the reaction IrCp(CO)2* + O* → IrCp(CO)* + CO2* on Ir(100) was studied in RPBE//rev-vdW-DF2 (remark: an adsorbate's ring lies on the surface, and has nearly left its metal; the saddle is only one stage's, and another may be higher; DFT didn't follow the whole path), where its E_act vs. separately adsorbed reactants equals 2.02 eV. Within rev-vdW-DF2, the reaction of adsorbed Rh(cod) with adsorbed O to give adsorbed Rh(cyclo[CCH2CH2CHCHCH2CH2CH]) and adsorbed OH on Rh(100) (cod: 1,5-cyclooctadiene) (remark: this method missed its lab check) is found to have an E_act vs. separately adsorbed reactants of 0.74 eV. the reaction Si2H6(a) + F(a) → SiH3SiH2(a) + HF(a) on Si-terminated (112) tetragonal MoSi2 precovered to 14.5 F per nm² (simulation cell of 1.24 nm² in the surface plane) was studied in rev-vdW-DF2 (remark: this method missed its lab check on clean surfaces' barriers; the surface itself rearranges; the layer rearranges into a lower form than its reference; the layer has a lower arrangement that the search missed; the barrier may be too high, as the path starts above the reactants' lowest state; the layer rearranges into a higher form than its reference, and a lower one may exist; may include a further rebuilding of the surface), where its E_act vs. separately adsorbed reactants equals 2.80 eV. the elementary step H2O(ads) + O(ads) → 2 OH(ads) on Mo(110) precovered with 8.0 O atoms/nm² (simulation cell of 1.12 nm² in the surface plane) was studied in optB88-vdW//rev-vdW-DF2 (remark: the same calculation in rev-vdW-DF2 missed its lab check on clean surfaces' barriers; the layer rearranges into a higher form than its reference, and a lower one may exist), where its E_act vs. separately adsorbed reactants equals 0.53 eV, its reverse activation barrier from the separately adsorbed products equals 0.76 eV and its change in transition-state energy from the clean surface, with both energies relative to the gas equals 0.66 eV.